DFT results

HSE06 on r²SCAN geometries run on amorphous 5:1:6 indium-gallium-zinc oxide, H atom (of a hydroxyl; nearest O at 0.984 and 1.99 Å; its O has Ga at 2.05 Å (which has 5 O), Zn at 2.12 Å (5 O), In at 2.22 Å (5 O)) at interstitial H (charge +1; as a hydroxyl; nearest metals Zn at 2.6 Å, Ga at 2.7 Å, Zn at 2.8 Å, Zn at 2.8 Å and In at 2.9 Å) (remark: such values missed their lab check, which had only other elements; a learned potential made the glass) finished: quadrupole coupling C_Q of ²H = 0.242 MHz, field-gradient asymmetry η = 0.03
LAK on r²SCAN geometries run on amorphous 3:1:2 indium-gallium-zinc oxide, H atom (neighbours Zn at 1.78 Å (which has 4 O), In at 1.81 Å (5 O); nearest O at 2.22 and 2.45 Å) at interstitial H (charge -1; as H on metal; nearest metals Zn at 1.8 Å, In at 1.8 Å, Ga at 2.3 Å, Zn at 2.6 Å and In at 3.5 Å) (remark: such values missed their lab check, which had only other elements; a learned potential made the glass; usually not the lowest form at this charge) finished: quadrupole coupling C_Q of ²H = 0.050 MHz, field-gradient asymmetry η = 0.74
HSE06 on r²SCAN geometries run on a-GaZnO (Ga:Zn = 5:1), H atom (neighbours Ga at 1.60 Å (which has 3 O), Zn at 1.84 Å (3 O); nearest O at 2.58 and 2.60 Å) at an O vacancy holding one H (charge +1; as H on metal; the missing O was bonded to 2 Ga and 2 Zn; nearest metals Ga at 1.9 Å, Zn at 2.0 Å, Zn at 2.3 Å, Ga at 2.4 Å and Ga at 3.2 Å) (remark: such values missed their lab check, which had only other elements; a learned potential made the glass) finished: quadrupole coupling C_Q of ²H = 0.089 MHz, field-gradient asymmetry η = 0.03
HSE06 on r²SCAN geometries run on amorphous 1:1:4 indium-gallium-zinc oxide, H atom (of a hydroxyl; nearest O at 1.010 and 1.62 Å; its O has Ga at 1.88 Å (which has 4 O), Zn at 2.05 Å (5 O), Zn at 2.24 Å (5 O)) at interstitial H (charge +1; as a hydroxyl; nearest metals Zn at 2.3 Å, Ga at 2.4 Å, Ga at 2.7 Å, Zn at 2.8 Å and Zn at 3.2 Å) (remark: such values missed their lab check, which had only other elements; a learned potential made the glass; includes a lasting rearrangement of the glass) finished: quadrupole coupling C_Q of ²H = 0.174 MHz, field-gradient asymmetry η = 0.10
LAK on r²SCAN geometries run on amorphous 3:1:1 indium-gallium-zinc oxide, H atom (of a hydroxyl; nearest O at 0.975 and 2.18 Å; its O has In at 2.13 Å (which has 6 O), In at 2.18 Å (6 O), In at 2.25 Å (6 O)) at interstitial H (charge +1; as a hydroxyl; nearest metals In at 2.4 Å, In at 2.5 Å, In at 2.6 Å, Ga at 3.1 Å and In at 3.1 Å) (remark: such values missed their lab check, which had only other elements; a learned potential made the glass) finished: quadrupole coupling C_Q of ²H = 0.267 MHz, field-gradient asymmetry η = 0.01
r²SCAN run on amorphous In-Ga oxide (In:Ga = 1:1), H atom (neighbours Ga at 1.71 Å (which has 4 O), In at 1.98 Å (5 O); nearest O at 2.35 and 2.47 Å) at interstitial H (charge -1; as H on metal; nearest metals Ga at 1.7 Å, In at 2.0 Å, Ga at 3.3 Å, In at 3.3 Å and In at 3.4 Å) (remark: such values missed their lab check, which had only other elements; a learned potential made the glass; usually not the lowest form at this charge) finished: quadrupole coupling C_Q of ²H = 0.068 MHz, field-gradient asymmetry η = 0.12
r²SCAN run on low-density amorphous InGaZnO4 (5.24 g/cm³), H atom (of a hydroxyl; nearest O at 0.966 and 2.88 Å; its O has Zn at 2.03 Å (which has 4 O), Zn at 2.08 Å (4 O), Zn at 2.10 Å (4 O)) at interstitial H (charge +1; as a hydroxyl; nearest metals Zn at 2.7 Å, Zn at 2.7 Å, Zn at 2.7 Å, Zn at 3.5 Å and In at 3.8 Å) (remark: such values missed their lab check, which had only other elements; a learned potential made the glass) finished: quadrupole coupling C_Q of ²H = 0.301 MHz, field-gradient asymmetry η = 0.01
r²SCAN run on a-InGaO (In:Ga = 1:5), H atom (neighbours Ga at 1.55 Å (which has 4 O); nearest O at 2.44 and 2.47 Å) at an O vacancy holding two H (charge +2; as one H on metal and a hydroxyl; the missing O was bonded to 3 Ga; nearest metals Ga at 2.0 Å, Ga at 2.2 Å, Ga at 2.6 Å, Ga at 3.2 Å and Ga at 3.4 Å) (remark: such values missed their lab check, which had only other elements; a learned potential made the glass) finished: quadrupole coupling C_Q of ²H = 0.081 MHz, field-gradient asymmetry η = 0.10
HSE06 on r²SCAN geometries run on amorphous In-Ga-Zn oxide (In:Ga:Zn = 1:1:2), H atom (neighbours Ga at 1.70 Å (which has 3 O), Ga at 1.76 Å (3 O); nearest O at 2.60 and 2.73 Å) at an O vacancy holding one H (charge +1; as H on metal; the missing O was bonded to 2 Ga and 1 Zn; nearest metals Ga at 1.8 Å, Ga at 2.1 Å, Ga at 3.2 Å, Zn at 3.4 Å and Zn at 3.4 Å) (remark: such values missed their lab check, which had only other elements; a learned potential made the glass; includes a lasting rearrangement of the glass) finished: quadrupole coupling C_Q of ²H = 0.076 MHz, field-gradient asymmetry η = 0.25
r²SCAN run on amorphous 3:2:1 indium-gallium-zinc oxide, H atom (of a hydroxyl; nearest O at 0.998 and 1.73 Å; its O has Ga at 2.15 Å (which has 6 O), In at 2.26 Å (5 O), In at 2.40 Å (5 O)) at interstitial H (charge -1; as a hydroxyl; nearest metals Ga at 2.4 Å, Zn at 2.6 Å, In at 2.7 Å, Ga at 2.8 Å and In at 2.9 Å) (remark: such values missed their lab check, which had only other elements; a learned potential made the glass; it may ionize in a larger cell; metals trap two of the electrons, and in HSE06 such forms are almost never as stable as charge +1) finished: quadrupole coupling C_Q of ²H = 0.200 MHz, field-gradient asymmetry η = 0.01
LAK on r²SCAN geometries run on a-InZnO (In:Zn = 1:3), H atom (neighbours Zn at 1.62 Å (which has 3 O), Zn at 1.76 Å (3 O), In at 2.20 Å (5 O); nearest O at 2.49 and 2.53 Å) at interstitial H (charge -1; as H on metal; nearest metals Zn at 1.6 Å, Zn at 1.8 Å, In at 2.2 Å, Zn at 2.6 Å and Zn at 3.4 Å) (remark: such values missed their lab check, which had only other elements; a learned potential made the glass; usually not the lowest form at this charge; includes a lasting rearrangement of the glass) finished: quadrupole coupling C_Q of ²H = 0.065 MHz, field-gradient asymmetry η = 0.54
HSE06 on r²SCAN geometries run on amorphous Ga2O3, H atom (of a hydroxyl; nearest O at 0.969 and 2.38 Å; its O has Ga at 1.85 Å (which has 4 O), Ga at 1.94 Å (5 O)) at interstitial H (charge -1; as a hydroxyl; nearest metals Ga at 2.4 Å, Ga at 2.4 Å, Ga at 2.8 Å, Ga at 3.0 Å and Ga at 3.3 Å) (remark: such values missed their lab check, which had only other elements; a learned potential made the glass; metals trap two of the electrons, and in HSE06 such forms are almost never as stable as charge +1; includes a lasting rearrangement of the glass) finished: quadrupole coupling C_Q of ²H = 0.287 MHz, field-gradient asymmetry η = 0.08